Simulation summary

polar orthorhombic (Pca21) Hf0.5Zr0.5O2 with Eu on 12.5% of the cation sites and compensating vacancies on 3.12% of the O sites (stress-free, one quasi-random Hf14Zr14Eu4O62 cell) was studied in r2SCAN+rVV10, where its volumetric mass density equals 8.089 g/cm3 and its effective polar phonon wavenumber equals 285 cm^-1.

The complex formed by a tantalum atom occupying a hafnium lattice site and an yttrium atom occupying a zirconium lattice site in ordered Hf0.5Zr0.5O2 in Pc, monoclinic (polar orthorhombic phase, Hf and Zr in alternate (001) planes, charge 0) was studied in r2SCAN (remark: such values missed their lab check), where its initial-state O 1s core-level binding-energy shift relative to the perfect crystal (single atom 3.1 Å from the defect center, lower value of the 2 inequivalent sites at that distance) equals -0.31 eV, its initial-state O 1s core-level binding energy shift relative to the pristine crystal for an atom 3.1 Å from the defect center (higher value of 2 inequivalent site types at that distance) equals 0.03 eV, its initial-state O 1s core-level shift ΔEB with respect to the perfect crystal for the atom at 3.3 Å from the defect centre equals -0.26 eV, its initial-state O 1s core-level shift ΔEB with respect to the perfect crystal for the atom at 3.5 Å from the defect centre equals 0.07 eV, its initial-state O 1s core-level shift ΔEB with respect to the perfect crystal for the atom at 3.7 Å from the defect centre equals 0.12 eV and its initial-state O 1s core-level binding-energy shift relative to the perfect crystal (single atom 3.8 Å from the defect center, lower value of the 2 inequivalent sites at that distance) equals -0.30 eV.

A C atom (bonded to H and 2 C; one of 3 alike) of intact adsorbed pyridine on amorphous Ta2O5 surface at a coverage of 4.7 OH per nm² (coverage 0.79 per nm²) was studied in r2SCAN ΔSCF on r2SCAN+rVV10 geometries (remark: not checked against measurements; one small patch, and a learned potential made the glass; the surface is metastable, as it has a lower form), where its C 1s core-level shift relative to C bonded to H and 2 C in gas-phase pyridine, averaged over 3 such atoms equals -0.82 eV, its initial-state part of the C 1s shift (relative to C bonded to H and 2 C in gaseous pyridine, a mean over 3 such atoms) equals 0.36 eV and its final-state (screening) part of the C 1s shift (relative to C bonded to H and 2 C in gaseous pyridine, a mean over 3 such atoms) equals -1.18 eV.

Within harmonic transition-state theory on RPBE//rev-vdW-DF2, the reaction MoBr4* + SiI3* → MoBr3* + SiBrI3* on tetragonal MoSi2(110) with a mixed Mo/Si termination is found to have a log10 of the forward rate constant in site⁻¹ s⁻¹ at 200 °C and unit coverages of -0.5, a log10 of the forward rate constant in site⁻¹ s⁻¹ at 300 °C and unit coverages of 1.8, a log10 of the forward rate constant in site⁻¹ s⁻¹ at 400 °C and unit coverages of 3.5 and a log10 of the reverse rate constant in s⁻¹ at 300 °C, per site at unit coverages of 9.4.

The complex formed by substitutional gold and a chromium interstitial defect in Si (charge 0, spin 3/2, about C3v symmetry, nucleus: Si with 3 Si at 2.35 to 2.36 Å, 1 Au at 2.50 Å and 1 Cr at 2.69 Å, 2.69 Å from the atom with the most spin, mean of 3 alike) was studied in PBEsol on HSE06 geometries (remark: may be spin-contaminated; sensitive to the k-mesh; the isotropic part lacks core polarization), where its isotropic HFCC of ²⁹Si equals 23.1 MHz and its axial spin-dipolar term b of the ²⁹Si A-tensor (A∥ = a_iso + 2b) equals 3.71 MHz.

Within PW6B95-D3(BJ)//ωB97X-D3(BJ), the gas-phase reaction Ru(cyclo[CHCHCHCHN])(EtCp) + Si(O)(OSiH3)3 → Ru(cyclo[C(CHCH3)CHCHCHCH])(cyclo[CHCHCHCHN]) + Si(OH)(OSiH3)3 (second reactant: a molecular model of a non-bridging oxygen, which is an Si-O radical; surface modeled: silica) (remark: not checked against measurements) is found to have a ΔH_rxn at 298 K of -128.8 kJ mol⁻¹.

Ba on In's site in InAl3P4 in P-43m (an ordered alloy) was studied in r2SCAN (remark: this charge state isn't settled), where its nearest-neighbor Ba-P distance (charge state +2) equals 2.97 angstrom and its Ba off-site displacement, q = +2 equals 0.87 angstrom.

the gas-phase ion-pair formation e⁻ + P(SMe)3 → P(SMe)2⁺ + SMe⁻ + e⁻ was studied in ωB97M-V//ωB97X-D3(BJ) (remark: not checked against measurements), where its Eth (thermochemical, 0 K) equals 7.51 eV.